DFT results

r2SCAN gives intermetallic Pd3Ag4Au4 in Amm2, orthorhombic a ρλ along the worst axis of 18.1 ×10⁻¹⁶ Ω m². r2SCAN predicts that La2B3C2 in Cmmm, orthorhombic has a ρλ along the worst axis of 20.5 ×10⁻¹⁶ Ω m². r2SCAN gives intermetallic HfZrNb2 in Cmm2, orthorhombic a ρλ along the worst axis of 13.1 ×10⁻¹⁶ Ω m². r2SCAN predicts that Sr2Mg4Sn3Ge in P-4m2 has a ρλ along the worst axis of 397 ×10⁻¹⁶ Ω m².